Calculated properties

When TlInTeSe (#8) is calculated with rev-vdW-DF2, the atomic volume is 33.7 Å^3/atom. When Li₈Sr₂Ga₉ (#146) is calculated with r²SCAN, the crystallographic density D_x is 4.12 g/cm3, the decomposition energy ΔE_d (compound minus competing phases) is 59 meV atom⁻¹ and the DOS(E_F) is 0.35 per eV per atom. When aluminium thiophosphate (AlPS₄) (#23) is calculated with r2SCAN+rVV10, the magnetization M is 0.00 Bohr magnetons per atom. We ran HSE on Rb₂HgF₄ (#123) and found that its enthalpy of formation is -2.21 eV/atom. We ran r2SCAN+D4 on La₂Cd₃O₂Br₈ (#164) and found that its atomic volume is 27.5 Å^3/atom. When nickelic oxide (Ni₂O₃) (#167) is calculated with r2SCAN+U, the magnetization M is 1.20 Bohr magnetons per atom. When NaCrTcO₄ (#1) (transition: Curie) is calculated with r2SCAN linear response, the linear-response Curie–Weiss temperature Θ_CW is -563 K. We ran r2SCAN+U on K3NiSiO5 (P1) and found that its atomic volume is 17.7 Å^3/atom.